First-principles data

According to r2SCAN meta-GGA, the recoil ejection of SiH from the surface of dimerized Si$_{0.5}$Ge$_{0.5}$(100) (2×1) with one H adsorbed on every dimer atom (kick along the outward normal to the group SiH as a whole, which has 3 Si-Ge bonds to the surface and whose Si lies 1.47 Å below the highest atom, 1.22 nm² cell at 0 K) has a mean length of its Si-Ge bonds to the surface (before the kick) of 2.40 Å, a Si-H bond length within the group (before the kick) of 1.49 Å and a total QTAIM charge of the group prior to recoil of 0.30 e.